- outward migration of O at the C54-phase TiSi2(131) surface with mixed Si/Ti termination, axes a < b < c, the most weakly bound atom of an adsorbed layer of 9.5 O atoms/nm² (7 per cell), with the others left on the surface, from its most stable site up to 2.15 Å deep to that on the surface: BEEF-vdW + harmonic transition-state theory on rescaled rev-vdW-DF2 geometries and vibrations (remark: not checked against measurements) log10 of the rate constant in s⁻¹ (200 °C) 6.9, log10 of the rate constant in s⁻¹ (300 °C) 8.0, log10 of the rate constant in s⁻¹ (400 °C) 8.7